First-principles data

molybdenum(IV) oxide (R3m, rhombohedral) by r²SCAN+SOC => electronic band gap at the r2SCAN+SOC level 0.66 eV
KAgHfS3 (P21/m, monoclinic) by r²SCAN+SOC => electronic band gap at the r2SCAN+SOC level 1.24 eV
Cu4HfS4 (I-42m, tetragonal) by r²SCAN+SOC => electronic band gap at the r2SCAN+SOC level 1.89 eV
TlNpO3(TeO3) (P1, triclinic) by r²SCAN+SOC => electronic band gap at the r2SCAN+SOC level 1.01 eV
BaGa2O(BO3)2 (R32) by r²SCAN+SOC => electronic band gap at the r2SCAN+SOC level 4.55 eV
LuBiV2O8 (I-4m2, tetragonal) by r²SCAN+SOC => electronic band gap at the r2SCAN+SOC level 2.89 eV
CuGaI2Br2 (P1, triclinic) by r²SCAN+SOC => electronic band gap at the r2SCAN+SOC level 2.06 eV
MgCl2·12H2O (P21/c, monoclinic) by r²SCAN+SOC => electronic band gap at the r2SCAN+SOC level 5.96 eV
Ag2ZrBr6 (R-3, rhombohedral) by r²SCAN+SOC => electronic band gap at the r2SCAN+SOC level 2.05 eV
Na6ZnF8 (Fm-3m, cubic) by r²SCAN+SOC => electronic band gap at the r2SCAN+SOC level 5.76 eV
CHO (P-1) by r²SCAN+SOC => electronic band gap at the r2SCAN+SOC level 3.45 eV
C7H8BrNO2S (P21/c) by r²SCAN+SOC => electronic band gap at the r2SCAN+SOC level 4.01 eV
C5H6ClN3 (P21/c, monoclinic) by r²SCAN+SOC => electronic band gap at the r2SCAN+SOC level 3.43 eV
CaSn4Te5 (I4/mmm) by r²SCAN+SOC => electronic band gap at the r2SCAN+SOC level 0.18 eV
C2H12ClNNa2O8P2 (P21/m, monoclinic) by r²SCAN+SOC => electronic band gap at the r2SCAN+SOC level 6.09 eV
Rb2BaO2 (P-3m1, trigonal) by r²SCAN+SOC => electronic band gap at the r2SCAN+SOC level 1.65 eV
cotunnite-type tin dichloride by r²SCAN+SOC => electronic band gap at the r2SCAN+SOC level 3.35 eV [measured: band gap = 3.9 eV]
C8H6N4 (P-1, triclinic) by r²SCAN+SOC => electronic band gap at the r2SCAN+SOC level 3.45 eV
C6H13Cl2NO (P-1, triclinic) by r²SCAN+SOC => electronic band gap at the r2SCAN+SOC level 5.30 eV
Li2BaSe2 (I4/mmm, tetragonal) by r²SCAN+SOC => electronic band gap at the r2SCAN+SOC level 2.06 eV
C18H17NO (P-1) by r²SCAN+SOC => electronic band gap at the r2SCAN+SOC level 3.51 eV
AgSbSe2F6 (C2/c, monoclinic) by r²SCAN+SOC => electronic band gap at the r2SCAN+SOC level 1.98 eV
Cs4Re6Se13 (C2/c, monoclinic) by r²SCAN+SOC => electronic band gap at the r2SCAN+SOC level 1.25 eV
NaBiWO4(SeO4) (I-4, tetragonal) by r²SCAN+SOC => electronic band gap at the r2SCAN+SOC level 3.40 eV